r²SCAN gives NiMgAs [No. 216] an electrical resistivity of a square nanowire 8 nm wide at room temperature (r2SCAN) of 26.8 μΩ-cm.
r²SCAN gives Pd2Ga3 [P-3m1] an electrical resistivity of a square nanowire 8 nm wide at room temperature (r2SCAN) of 28.8 μΩ-cm.
r²SCAN gives CsSrAu4 [P6/mmm] an electrical resistivity of a square nanowire 8 nm wide at room temperature (r2SCAN) of 28.6 μΩ-cm.
r²SCAN gives LiMgPtSn [F-43m] an electrical resistivity of a square nanowire 8 nm wide at room temperature (r2SCAN) of 22.0 μΩ-cm.